Calculated properties

Zr-substituted ZnO (P63mc, Zn-site dopant fraction 2.78%, dopant concentration 1.2×10²¹ cm⁻³) (neutral dopants on a regular lattice, r2SCAN cell of the dopant-free crystal, SOC off) was studied in HSE06 on r2SCAN geometries (remark: this method missed its lab check), where its Burstein–Moss shift of the undoped host at the same electron concentration in the rigid-band approximation equals 1.887 eV, its optical effective mass m*_opt from rigidly filling the undoped host's conduction band with as many electrons equals 0.533 mₑ and its unscreened plasma energy of the undoped host in the rigid-band approximation at the same electron concentration equals 2.47 eV. rock-salt SnSb (No. 225) (cell and coordinates from the r²SCAN meta-GGA) was studied in HSE06 + Boltzmann transport with a constant mean free path (remark: not checked against measurements; without dispersion, so weakly bound layers or chains may lie too far apart), where its transverse Lorentz-force magnetoresistance Δρ/ρ (mean over three axes, B × MFP = 100 T nm) equals 0.91 %, its transverse Lorentz-force magnetoresistance Δρ/ρ (mean over three axes, B × MFP = 1000 T nm) equals 18 %, its orbital Δρ/ρ (B ∥ I, three-axis average, Bℓ = 100 T nm) equals 0.14 % and its orbital Δρ/ρ (B ∥ I, three-axis average, Bℓ = 1000 T nm) equals 5.0 %. antipolar orthorhombic (Pbca) ZrO2 with Y on 6.25% of the cation sites and compensating vacancies on 1.56% of the O sites, with the dopants filling adjacent cation planes in turn, normal to the polar phase's b axis (Zr₃₀Y₂O₆₃ periodic cell, no epitaxial constraint, relaxed lattice) was studied in LDA, where its smallest pseudocubic lattice constant equals 5.003 Å, its intermediate pseudocubic lattice constant equals 5.056 Å and its largest pseudocubic lattice parameter equals 5.221 Å. Within B3LYP-D4/C-PCM, the aqueous cleavage of the Si-Si bond of SiH2-SiH2 in the ring SiH2(SiH2)4 (a cluster model of amorphous silicon) by F⁻ (associative attack at 1 molar etchant, with 3 more water molecules included explicitly) (remark: this method missed its lab check) is found to have a free energy difference at 25 °C between the two points that fix the ωB97M-V barrier (upper minus lower) of 102.8 kJ mol⁻¹.